[HSE06 hybrid DFT] Ga₃AlAsSb₃ (No. 8): computed lowest direct bandgap = 0.755 eV
[HSE06 hybrid DFT] TiRh₂Zn (No. 47): frequency of the lowest Γ-point optical mode (negative values denote imaginary frequencies) = 140.9 cm^-1
[DFT (PBEsol)] Sr₃AgPd₂Zn₃Ga₃ (No. 8) (remark: doubtful: it relaxed to a cell whose proportions differ from the given one's by over 8%): DOS near EF (about ±0.4 eV) = 0.484 states/eV per atom, Hill-averaged shear modulus GH = 18.38 GPa, Young's modulus (Voigt–Reuss–Hill average) = 49.62 GPa, ω_max(Γ) of the simulation cell = 220.1 cm^-1, mixing enthalpy with respect to R3m SrPdZnGa and R3m SrAgZnGa = 5.861 meV/atom, Poisson's ratio (Hill) = 0.350
[r2SCAN meta-GGA] CaScCu₂Si₂ (No. 164): density = 4.219 g/cc, average distance from each atom to its closest neighbor = 2.582 angstrom, lattice constant a = 4.138 angstrom, length of lattice vector c = 7.121 angstrom, average distance from the Si site to its 10 nearest neighbors = 2.800 angstrom